{"compound": "MoS2", "system": "recoiling Mo atom, 2H phase, S coordination 6, 150 atoms, 0 K, r2SCAN+rVV10 a and c, Miller-Bravais recoil direction [0.69 0.31 -1 -0.51], 31° from the nearest bond, impact parameter 1.2 Å relative to the S atom 2.1 Å ahead, one trajectory, recoil energy 24.8 eV", "method": "r2SCAN molecular dynamics", "number of Mo lattice sites left unoccupied": 1, "number of S lattice sites left unoccupied": 0.00, "number of displaced atoms remaining (interstitial, off-site or antisite)": 1, "N_repl (same-species replacements)": 0.00, "final displacement of the primary knock-on atom [angstrom]": 3.0}